Computed values

Formula, Space group, Functional, Result
Fr2MnPo2, Ibam, r²SCAN+rVV10, DOS effective mass m_d* of the conduction band 0.21 m0; conduction-band effective DOS at 300 K 2.4e+18 per cm³; ΔE to next CB (same spin) 0.90 eV; hole effective mass 3.8 m0; m_h* (DOS) 6.1 m0; effective density of states for holes at T = 300 K 3.8e+20 per cm³
Ti3Mn5Ca3Sr5O24, No. 1, r²SCAN+U, DOS effective mass m_d* of the conduction band 1.3 m0; conduction-band effective DOS at 300 K 3.9e+19 per cm³; ΔE to next CB (same spin) 0.18 eV; exchange splitting between the conduction band minima of the two spin channels 0.00 eV; hole effective mass 2.5 m0; m_h* (DOS) 4.2 m0
RhK3Cl6, No. 14, r²SCAN+rVV10, DOS effective mass m_d* of the conduction band 3.7 m0; conduction-band effective DOS at 300 K 1.8e+20 per cm³; energy separation between the two lowest conduction bands 0.00 eV; hole effective mass 24 m0; m_h* (DOS) 20 m0; effective density of states for holes at T = 300 K 2.2e+21 per cm³
PdK3H3, No. 136, r2SCAN, DOS effective mass m_d* of the conduction band 0.88 m0; conduction-band effective DOS at 300 K 2.1e+19 per cm³; energy separation between the two lowest conduction bands 0.11 eV; m_h* (DOS) 18 m0; effective density of states for holes at T = 300 K 1.9e+21 per cm³; energy separation ΔE to the next valence band 0.00 eV
InAsO3, No. 160, r2SCAN, DOS effective mass m_d* of the conduction band 0.49 m0; conduction-band effective DOS at 300 K 8.7e+18 per cm³; energy separation between the two lowest conduction bands 2.16 eV; hole effective mass 2.7 m0; m_h* (DOS) 2.7 m0; effective density of states for holes at T = 300 K 1.1e+20 per cm³
C13H8Co2MoO7, No. 2, r²SCAN+rVV10, DOS effective mass m_d* of the conduction band 17 m0; conduction-band effective DOS at 300 K 1.8e+21 per cm³; energy separation between the two lowest conduction bands 0.25 eV; m_h* (DOS) 17 m0; effective density of states for holes at T = 300 K 1.7e+21 per cm³; energy separation ΔE to the next valence band 0.11 eV
RbLi3(NO3)4, R32, r2SCAN, DOS effective mass m_d* of the conduction band 3.4 m0; conduction-band effective DOS at 300 K 1.6e+20 per cm³; energy separation between the two lowest conduction bands 0.39 eV; hole effective mass 28 m0; m_h* (DOS) 14 m0; effective density of states for holes at T = 300 K 1.3e+21 per cm³
Mg3SeS2, No. 9, r2SCAN, DOS effective mass m_d* of the conduction band 0.26 m0; conduction-band effective DOS at 300 K 3.3e+18 per cm³; energy separation between the two lowest conduction bands 1.48 eV; hole effective mass 1.7 m0; m_h* (DOS) 4.5 m0; effective density of states for holes at T = 300 K 2.4e+20 per cm³